Simulation summary

ScSiSe₃ (R-3), freestanding sheet, 4 ML / DFT-r2SCAN / valence band maximum below the vacuum level: 6.38 eV
Na₂CdSnS₄ (I-4), (100) facet, film 12.9 angstroms in thickness / DFT-r2SCAN / valence band maximum below the vacuum level: 6.18 eV
AlHfNbO₆ (P4₂nm), (100) facet, film 4.7 angstroms in thickness / DFT-HSE06 / valence band maximum below the vacuum level: 8.70 eV
SrCaNI (R-3m), (11-20) surface, 3.9 Å film / PBEsol+D3(BJ) / valence band maximum below the vacuum level: 2.75 eV